Simulation summary

gaseous AgC10H19N2 in the saturated vapor over solid Ag2(C10H19N2)2 (C10H19N2 has SMILES CC(C)(C)N=C1CCC(C)(C)[N-]1), molecular crystal, space group P21/c, 2 formula units per primitive cell by r2SCAN+rVV10//rev-vdW-DF2 (remark: the same calculation in rev-vdW-DF2 missed its lab check on differences between like compounds; melting and decomposition are ignored; a very soft mode may overstate the entropy and pressure) → mole fraction (at the temperature where the vapor pressure is 1 Torr) 5.4e-11
gaseous GaC12H26NO3 in the saturated vapor over solid Ga2(C11H23NO3)2(Me)2 (C11H23NO3 has SMILES COCCN(CC(C)(C)[O-])CC(C)(C)[O-]), molecular crystal, space group P-1, 1 formula unit per primitive cell, hypothetical packing copied from the Al analogue by r2SCAN-D4//rev-vdW-DF2 (remark: the same calculation in rev-vdW-DF2 missed its lab check on differences between like compounds; melting and decomposition are ignored; this method overstates metal-organics' vapor pressures, on average over tenfold) → mole fraction (at the temperature where the vapor pressure is 1 Torr) 0.10
gaseous Ba2(C9H19N4)4 in the saturated vapor over solid Ba2(C9H19N4)4 (C9H19N4 has SMILES CC(=CC(C)=NN(C)C)[N-]N(C)C), molecular crystal, space group P-1, 1 formula unit per primitive cell by PBE0-D4//rev-vdW-DF2 (remark: the same calculation in rev-vdW-DF2 missed its lab check on differences between like compounds; melting and decomposition are ignored; this method overstates metal-organics' vapor pressures, on average over tenfold; a very soft mode may overstate the entropy and pressure) → mole fraction (at the temperature where the vapor pressure is 1 Torr) 9e-05
gaseous Al2(C17H32N3)2(OMe)2(Me)2 in the saturated vapor over solid Al2(C17H32N3)2(OMe)2(Me)2 (C17H32N3 has SMILES CCN(CC)C(=NC1CCCCC1)[N-]C1CCCCC1), molecular crystal, space group C2/c, 2 formula units per primitive cell by r2SCAN+rVV10//rev-vdW-DF2 (remark: the same calculation in rev-vdW-DF2 missed its lab check on differences between like compounds; melting and decomposition are ignored) → mole fraction (at the temperature where the vapor pressure is 1 Torr) 0.011